In the lab, MgCN2 (R-3m) shows a formation enthalpy of -61 kcal/mol (298 K).
Q: What does r²SCAN+rVV10 give for MgCN2 (Cmcm, no. 63)?
A: The E_f is -0.70 eV per atom.

Task: estimate the DFT-r2SCAN result for TaMoCrC (P4/nmm).
Answer: E_f 0.05 eV per atom

Task: estimate the DFT-r2SCAN result for Nb2ZrC2 (Immm, no. 71).
Answer: E_f -0.74 eV per atom

Task: estimate the DFT-r2SCAN result for Au2Ti (I4/mmm, no. 139).
Answer: E_f -0.48 eV per atom

Task: estimate the r²SCAN+rVV10 result for IrWSe5 (P1).
Answer: E_f -0.41 eV per atom

Task: estimate the r²SCAN+rVV10 result for TaSbO5 (Cc, no. 9) (spin-restricted).
Answer: E_f -2.33 eV per atom

Task: estimate the r²SCAN+rVV10 result for AgBiRuO4 (Pmna).
Answer: E_f -0.96 eV per atom

Q: What does r²SCAN+rVV10 give for Zn4As2Se (P-4m2)?
A: The E_f is -0.37 eV per atom.

Task: estimate the DFT-r2SCAN result for WB6 (R-3m, no. 166).
Answer: E_f -0.04 eV per atom

Experiment gives NiFe2O4 (trevorite, Fd-3m) a formation enthalpy of -1070.5 kJ/mol, or -1.585 eV/atom (298 K).
Q: What does r²SCAN+U give for NiFe2O4 (Pmma)?
A: The E_f is -1.58 eV per atom.

Q: What does r²SCAN+rVV10 give for YAl3S6 (Cc) (no spin)?
A: The E_f is -1.44 eV per atom.

Task: estimate the r²SCAN+rVV10 result for MoLa3S6 (Pmc2_1, no. 26).
Answer: E_f -2.09 eV per atom

Q: What does DFT-r2SCAN give for Os5Mo2Th3 (P4/mmm, no. 123)?
A: The E_f is 0.14 eV per atom.

Q: What does r²SCAN+rVV10 give for VSe2 (F-43m, no. 216)?
A: The E_f is -0.80 eV per atom.

Q: What does r²SCAN+rVV10 give for AlInSe2S (P6_1, no. 169)?
A: The E_f is -0.89 eV per atom.

Task: estimate the DFT-r2SCAN result for Al2AuCr (Fm-3m, no. 225).
Answer: E_f -0.16 eV per atom

Task: estimate the DFT-r2SCAN result for NiHfGe (Pnma, no. 62).
Answer: E_f -0.77 eV per atom

Task: estimate the r²SCAN+rVV10 result for Bi4Ag2Se7 (R-3m, no. 166).
Answer: E_f -0.33 eV per atom

Q: What does DFT-r2SCAN give for PdLa2SiO6 (P2_1/c, no. 14)?
A: The E_f is -2.96 eV per atom.

Q: What does r²SCAN+U give for V4NaO8 (P-1, no. 2)?
A: The E_f is -2.44 eV per atom.

Task: estimate the DFT-r2SCAN result for PbZnO3 (R-3).
Answer: E_f -1.19 eV per atom

Task: estimate the DFT-r2SCAN result for Cu6Mo (R-3, no. 148).
Answer: E_f 0.21 eV per atom

Task: estimate the r²SCAN+U result for RuFeCaO4 (P2_1/c, no. 14).
Answer: E_f -1.96 eV per atom

Q: What does DFT-r2SCAN give for Nb3Ag5 (P4/nmm)?
A: The E_f is 0.03 eV per atom.